rhombohedral CMgZr$_{2}$ in R3m, rhombohedral; r2SCAN meta-GGA; plasma frequency ω$_{p}$ 2.85 eV; root-mean-square Fermi velocity 3.67 ×10⁵ m/s; ρλ 24.9 ×10⁻¹⁶ Ω m²; minimum plasma frequency 1.43 eV; maximum plasma energy ħω_p 3.34 eV; best-axis ρλ 19.1 ×10⁻¹⁶ Ω m²